Calculations on MoW3Te8 (Pm) (-3.6% uniaxial strain along [100]) with PBE+D3(BJ) (remark: doubtful: the cells may differ in a second way, such as a distortion that only some of them made, so their differences needn't come from the stated change) yield a density of states within about 0.4 eV of the Fermi level of 0.271 states/eV per atom, an energy relative to the unstrained cell of 12.94 meV/atom and a uniaxial stress, positive in tension of -5.047 GPa.

Calculations on Cs1 O6 Te2 (Fd3̄m) with GGA-PBE yield a density of states within about 0.4 eV of the Fermi level of 0.072 states/eV per atom.

Calculations on CrNbS4 (Cmmm) (spins alternating (001) planes) with GGA-PBEsol yield a density of states within about 0.4 eV of the Fermi level of 0.490 states/eV per atom, a largest spin moment on one atom of 2.007 μB and an energy relative to the ferromagnetic start of -29.31 meV per Cr atom.

Calculations on Pb3CdTe4 (I4/mmm) with LDA yield a density of states within about 0.4 eV of the Fermi level of 0.301 states/eV per atom.

With RPBE, we obtain for Ba3 S4 Te3 Zr2 (I4mm) (at 6 GPa) a density of states within about 0.4 eV of the Fermi level of 0.150 states/eV per atom.

Calculations on MnFe2PtNi8 (Pmm2) with LDA yield a density of states within about 0.4 eV of the Fermi level of 1.009 states/eV per atom, a spin polarisation near the Fermi level of -28.45 % and a largest spin moment on one atom of 3.131 μB.

With LDA, we obtain for Ir1 Pt1 (R3̄m) a density of states within about 0.4 eV of the Fermi level of 1.252 states/eV per atom.

Calculations on S6 Sn1 Ta3 (P6₃/mcm) with GGA-PBE (remark: doubtful) yield a density of states within about 0.4 eV of the Fermi level of 0.249 states/eV per atom.

With LDA, we obtain for SnSe2 (Fd-3m) (on the lattice of SnS2) a density of states within about 0.4 eV of the Fermi level of 0.251 states/eV per atom.

Calculations on B6 Ta5 (Cmmm) with r²SCAN+rVV10+SOC yield a density of states within about 0.4 eV of the Fermi level of 0.239 states/eV per atom.

Calculations on Au1 Cu1 Sn2 (P3̄1m) with LAK yield a density of states within about 0.4 eV of the Fermi level of 0.297 states/eV per atom.

With LDA, we obtain for In4NI (P3m1) a density of states within about 0.4 eV of the Fermi level of 0.352 states/eV per atom.

With GGA-PBE, we obtain for C2 Si1 W1 (P3m1) (ordered P3m1 structure with 12% unlike-atom pairs) a density of states within about 0.4 eV of the Fermi level of 0.337 states/eV per atom.

With PBE+D3(BJ), we obtain for Hf3Ta2Se8Te2 (P3m1) a density of states within about 0.4 eV of the Fermi level of 0.382 states/eV per atom.

Calculations on CaMg2 (P63/mmc) with GGA-PBEsol yield a density of states within about 0.4 eV of the Fermi level of 0.680 states/eV per atom.

Calculations on Ge1 P8 Si4 Sn1 (Pm) with PBEsol+D3(BJ) yield a density of states within about 0.4 eV of the Fermi level of 0.204 states/eV per atom.

Calculations on Ru7 Ta5 Ti2 (P4/mmm) (-0.75% isotropic strain within the (001) plane) with GGA-PBEsol yield a density of states within about 0.4 eV of the Fermi level of 0.786 states/eV per atom, an energy relative to the unstrained cell of 1.868 meV/atom and a mean in-plane stress, positive in tension of -2.383 GPa.

Calculations on ordered CuS₀.₅Se₀.₅ (P6̄m2) (at 3 GPa) with WC yield a density of states within about 0.4 eV of the Fermi level of 0.331 states/eV per atom.

With GGA-PBE, we obtain for Cu1 Ir1 Mn2 (Pmmm) a density of states within about 0.4 eV of the Fermi level of 0.697 states/eV per atom and a largest spin moment on one atom of 2.996 μB.

Calculations on C2 Ge1 Pb3 (Cm) with GGA-PBEsol yield a density of states within about 0.4 eV of the Fermi level of 0.295 states/eV per atom.

Calculations on Mo2 Re1 S8 Zr1 (P3m1) (+2.4% (0001) biaxial strain, out-of-plane dimension fixed) with GFN1-xTB (tight binding) (remark: doubtful: it relaxed to a cell whose proportions differ from the given one's by over 8%) yield a density of states within about 0.4 eV of the Fermi level of 0.276 states/eV per atom, an energy relative to the unstrained cell of 12.17 meV/atom and a mean in-plane stress, positive in tension of 4.234 GPa.

With GGA-PBE, we obtain for C7 Ge1 Si6 Sn2 (P3m1) (+1.6% isotropic strain within the (0001) plane) a density of states within about 0.4 eV of the Fermi level of 0.093 states/eV per atom and a mean in-plane stress, positive in tension of 4.789 GPa.

Calculations on In1 O3 W1 (Pm3̄m) (initial symmetry R3̄c) with GGA-PBEsol (remark: doubtful) yield a density of states within about 0.4 eV of the Fermi level of 0.248 states/eV per atom.

Calculations on FeSb₃ (iron triantimonide) (Im3̄) with r²SCAN yield a density of states within about 0.4 eV of the Fermi level of 0.367 states/eV per atom, a spin polarisation near the Fermi level of -80.52 % and a largest spin moment on one atom of 1.266 μB.

With optB88-vdW, we obtain for As3 Cl1 I2 Sn6 (C2/m) (at 0.5 GPa) a density of states within about 0.4 eV of the Fermi level of 0.131 states/eV per atom.

Calculations on Ta3 V8 W1 (R3m) (+2.4% isotropic strain within the (0001) plane) with GGA-PBE yield a density of states within about 0.4 eV of the Fermi level of 0.840 states/eV per atom, an energy relative to the unstrained cell of 12.41 meV/atom and a mean in-plane stress, positive in tension of 5.927 GPa.

Calculations on Co6 Ge2 Mg1 Si4 (P3m1) (-2% isotropic strain within the (0001) plane) with BLYP yield a density of states within about 0.4 eV of the Fermi level of 0.501 states/eV per atom.

With LDA, we obtain for Ag5In (Pmm2) a density of states within about 0.4 eV of the Fermi level of 0.273 states/eV per atom.

Calculations on Nb2SSe2Te (P3m1) (P3m1 order with 27% unlike pairs) with LDA yield a density of states within about 0.4 eV of the Fermi level of 0.763 states/eV per atom.

With GGA-PBEsol, we obtain for ordered Hf₀.₁₂₅Ti₀.₈₇₅Si (Pmmm) (uniaxial strain ε = +0.8% along [010]) a density of states within about 0.4 eV of the Fermi level of 0.580 states/eV per atom, an energy relative to the unstrained cell of 0.381 meV/atom and a uniaxial stress, positive in tension of 1.293 GPa.

Calculations on As1 Bi1 Cu4 Li2 O8 (P4mm) with PBE+U (remark: doubtful) yield a density of states within about 0.4 eV of the Fermi level of 0.325 states/eV per atom.

With rSCAN, we obtain for Pt1 S1 Se1 (P3m1) a density of states within about 0.4 eV of the Fermi level of 0.176 states/eV per atom.